{"compound": "rhombohedral InGa2Al2P5 (indium gallium aluminum phosphide)", "space_group": "R3m", "method": "DFT (PBE)", "hole mass (harmonic mean over directions) [m_e]": 0.297}
{"compound": "tetragonal Ba2ZrSnO6 (barium zirconium tin oxide)", "space_group": "P4/mmm", "system": "-1.2% biaxial strain in the (001) plane", "method": "DFT (PBE)", "remark": "doubtful", "hole mass (harmonic mean over directions) [m_e]": 1.406, "energy relative to the unstrained cell [meV/atom]": 4.171}
{"compound": "monoclinic YGa3Al4N8 (yttrium gallium aluminum nitride)", "space_group": "Pm", "method": "DFT (PBE)", "hole mass (harmonic mean over directions) [m_e]": 2.598}
{"compound": "TiSiN2O", "space_group": "Cc", "method": "DFT-LDA", "remark": "doubtful", "hole mass (harmonic mean over directions) [m_e]": 1.986}
{"compound": "orthorhombic YAlO3 (yttrium aluminum oxide)", "space_group": "Imma", "measured": "YAlO3 (perovskite structure, Pnma): longitudinal speed of sound 8.12 km/s (polycrystal)", "method": "DFT-LDA", "hole mass (harmonic mean over directions) [m_e]": 0.991, "shear modulus (Hill average) [GPa]": 110.5, "Young's modulus (Hill average) [GPa]": 282.2, "Poisson's ratio (Hill average)": 0.277, "longitudinal speed of sound in a polycrystal [km/s]": 8.006}
{"compound": "trigonal GeTiO4", "space_group": "P312", "system": "+0.5% biaxial strain in the (0001) plane", "method": "AM05", "remark": "doubtful", "hole mass (harmonic mean over directions) [m_e]": 2.376}
{"compound": "rhombohedral Li2SnWS6 (lithium tin tungsten sulfide)", "space_group": "R3", "method": "DFT (PBE)", "remark": "doubtful", "hole mass (harmonic mean over directions) [m_e]": 0.483}
{"compound": "rhombohedral Pb3HgTe4 (lead mercury telluride)", "space_group": "R3m", "method": "r2SCAN+rVV10", "hole mass (harmonic mean over directions) [m_e]": 0.412}
{"compound": "monoclinic WMo3O12 (tungsten molybdenum oxide)", "space_group": "Pm", "method": "DFT (PBEsol)", "hole mass (harmonic mean over directions) [m_e]": 1.719}
{"compound": "rhombohedral Mg4Zn3O7 (magnesium zinc oxide)", "space_group": "R-3m", "system": "+3% uniaxial strain along [1-100]", "method": "DFT (PBEsol)", "hole mass (harmonic mean over directions) [m_e]": 1.197, "energy relative to the unstrained cell [meV/atom]": 6.237, "uniaxial stress, positive in tension [GPa]": 7.037}
{"compound": "monoclinic SnGe3SSe3", "space_group": "Pm", "system": "+3% uniaxial strain along [001], other dimensions held", "method": "DFT-LDA", "hole mass (harmonic mean over directions) [m_e]": 0.293, "energy relative to the unstrained cell [meV/atom]": 4.400, "uniaxial stress, positive in tension [GPa]": 1.976}
{"compound": "monoclinic ScIn4GaN6 (scandium indium gallium nitride)", "space_group": "C2/m", "system": "-1.6% biaxial strain in the (001) plane", "method": "DFT (PBEsol)", "remark": "doubtful", "hole mass (harmonic mean over directions) [m_e]": 0.499}